First-principles data

With ωB97M-V//ωB97X-D3(BJ), we obtain for the gas-phase proton-transfer reaction Co(CH2CHCH2)(CO)3 + CH3OH → Co(CH3O)(CO)3 + CH3CHCH2 (remark: this method missed its lab check on activation energies) a ΔH‡ (298 K, singlet path, vs. separated reactants) of 97.8 kJ mol⁻¹. With ωB97M-V//ωB97X-D3(BJ) (ωB97X-V for some structures), we obtain for the gas-phase reaction MoCl5 + cyclo[CH2SiH2CH2SiH2] → Mo(CH2SiH2CH2SiH2Cl)Cl4 (second reactant: a molecular model of a carbosilane ring of two Si; surface modeled: a low-k organosilicate) (remark: not checked against measurements) an activation enthalpy ΔH‡ at 298 K for the doublet pathway from isolated reactants of 73.7 kJ mol⁻¹. With r2SCAN-D4//PBE0-D3(BJ), we obtain for the gas-phase reaction GeBr4 + NH3 → GeBr3(NH2) + HBr (remark: not checked against measurements; the barrier from the reactants' complex may be much higher) a ΔH‡ (298 K), one step, relative to separated reactants of 59.3 kJ mol⁻¹. Calculations on the gas-phase reaction SiH3(NSi2H6) → SiH2 + disilazane (NSi2H6: disilylamido) with PBE0-D3(BJ) (remark: not checked against measurements; the saddle lies below the separated products) yield a ΔH‡ (298 K), one step of 281.0 kJ mol⁻¹ and a single-step entropy of the transition state relative to the reactants at 298 K and 1 bar of 2 J/(mol K). With rev-vdW-DF2//PBE0-D3(BJ), we obtain for the gas-phase reaction cyclo[C(CH3)(SiH3)CHCHCHCH] → cyclo[C(CH2)CHCHCHCH] + SiH4 (remark: the same calculation in ωB97M-V missed its lab check on main-group barriers) an enthalpy of activation at 298 K for a single step of 266.2 kJ mol⁻¹. Calculations on the gas-phase reaction Al(C2H5)2I → AlH(C2H5)I + C2H4 with r2SCAN-D4//PBE0-D3(BJ) (remark: the same calculation in ωB97M-V missed its lab check on main-group barriers; the saddle lies below the separated products) yield an enthalpy of activation at 298 K for a single step of 120.0 kJ mol⁻¹. Calculations on the gas-phase reaction Nb(CH3O)5 → Nb(CH3O)3(HCHO) + CH3OH with ωB97M-V//PBE0-D3(BJ) (remark: this method missed its lab check on main-group barriers) yield an enthalpy of activation at 298 K for a single step of 176.8 kJ mol⁻¹. Calculations on the gas-phase reaction B(NEtMe)3 → B(NHMe)(NEtMe)2 + C2H4 with PBE0-D3(BJ) (remark: not checked against measurements) yield a ΔH‡ (298 K), one step of 286.9 kJ mol⁻¹ and a single-step entropy of the transition state relative to the reactants at 298 K and 1 bar of 6 J/(mol K). With CCSD(T)//ωB97X-D3(BJ), we obtain for the gas-phase reaction WF6 + SiH3OH → W(OSiH3)F5 + HF (second reactant: a molecular model of a lone silanol, in its smallest model; surface modeled: silica) (remark: not checked against measurements; its basis overbinds saddles with such heavy atoms, so the barrier is probably too low) a ΔH‡ (298 K, singlet path, vs. separated reactants) of 50.7 kJ mol⁻¹. Calculations on the gas-phase reaction PH2(OiPr) → PH + iPrOH with ωB97M-V//PBE0-D3(BJ) (remark: not checked against measurements; the products need a change of spin) yield a ΔH‡ (298 K), one step of 260.7 kJ mol⁻¹, a single-step barrier height in Gibbs free energy at 298 K and 1 bar of 260 kJ mol⁻¹, a single-step barrier height in Gibbs free energy at 500 K and 1 bar of 260 kJ mol⁻¹ and a single-step barrier height in Gibbs free energy at 700 K and 1 bar of 260 kJ mol⁻¹. Calculations on the gas-phase reaction Zr(NMe2)3(NiPr2) → Zr(NHiPr)(NMe2)3 + propene with ωB97M(2)//PBE0-D3(BJ) (remark: not checked against measurements) yield a ΔH‡ (298 K), one step of 277.4 kJ mol⁻¹. Calculations on the gas-phase reaction Al(CH3CH(CH3)O)(N(CH3)2)2 → AlH(CH3CH(CH3)O)(N(CH3)2) + CH3NCH2 with r2SCAN+rVV10//PBE0-D3(BJ) (remark: the same calculation in ωB97M-V missed its lab check on main-group barriers; the saddle lies below the separated products) yield an enthalpy of activation at 298 K for a single step of 160.6 kJ mol⁻¹.